ωB97X-D3(BJ) run on O-atom transfer Ir(CH₂CHCH₂)(CO)₃(g) + N₂O(g) → IrO(CH₂CHCH₂)(CO)₃(g) + N₂(g) finished: Hirshfeld charge on the Ir in the first reactant = 0.07 e, N-O distance (reacting bond in the second reactant) = 1.18 Å, N-O Mayer bond order (reacting bond in the second reactant) = 1.74, Hirshfeld charge on the N at the reaction site in the second reactant = 0.22 e
ωB97X-D3(BJ) run on oxidative addition reaction Ir(CH₂CHCH₂)(CO)₃ + SiH₄ → IrH(CH₂CHCH₂)(SiH₃)(CO)₃ in the gas phase finished: Hirshfeld charge on the Ir in the first reactant = 0.07 e, Si-H distance (reacting bond in the second reactant) = 1.48 Å, Si-H Mayer bond order (reacting bond in the second reactant) = 0.96, Hirshfeld charge on the Si in the second reactant = 0.29 e